{"formula": "CrSrF6", "sg": "P312, No. 149", "case": "cell parameters taken from SrMoF6", "xc": "HISS", "largest spin moment on one atom [μB]": 1.741}
{"formula": "Ag2CdGeS2TeSe", "sg": "P1", "xc": "PET-MAD-S 1.6 (machine-learned potential)", "volume [Å³/atom]": 26}
{"formula": "hexagonal GeSb4Te7", "case": "-0.75% [11-20] uniaxial strain", "measured": "unstrained GeSb4Te7 (hexagonal, P-3m1): a = 4.21, c = 23.65 Å; unstrained GeSb4Te7 (trigonal, P-3m1): density = 6.503 g/cm³ (calculated from lattice parameters)", "xc": "r²SCAN+rVV10", "lattice constant a [Å]": 4.267, "lattice constant c [Å]": 24.15, "density [g/cm³]": 6.365, "mean distance to the nearest neighbour [Å]": 3.000, "shortest distance from Sb to its first shell of neighbours [Å]": 2.988, "longest distance from Sb to its first shell of neighbours [Å]": 3.173}
{"formula": "Ca4Au2AsP", "sg": "P2/m", "xc": "DFT-r2SCAN", "formation energy [eV/atom]": -1.0}
{"formula": "Al5P3Sb2", "sg": "I-4m2", "xc": "DFT-HSE06", "calculated smallest direct gap [eV]": 1.372}
{"formula": "VIr", "sg": "P4/mmm", "case": "on the lattice of VNi", "xc": "HISS+SOC", "density of states within about 0.2 eV of the Fermi level [states/eV per atom]": 0.670, "mean Fermi velocity [10⁵ m/s]": 7.292}
{"formula": "RhAlMo2", "sg": "I4/mmm, No. 139", "xc": "MACE-MPA-0 (machine-learned potential)", "formation energy [eV/atom]": -0.3}
{"formula": "InC3O6H3", "sg": "R3m", "xc": "DFT-HSE06", "calculated smallest direct gap [eV]": 4.863}
{"formula": "Al4AsBi3", "sg": "P-43m, No. 215", "xc": "DFT-HSE06", "calculated smallest direct gap [eV]": 0.587}
{"formula": "NiGeO3", "sg": "R-3, No. 148", "xc": "r²SCAN+rVV10", "volume [Å³/atom]": 10}
{"formula": "Na2H4O2BrI", "sg": "Pmm2, No. 25", "xc": "MACE-MPA-0 (machine-learned potential)", "volume [Å³/atom]": 18}
{"formula": "TaTi3N", "sg": "Pm-3m, No. 221", "xc": "SCAN", "remark": "doubtful: it includes the strain energy of another functional's geometry", "formation energy [eV/atom]": -0.8}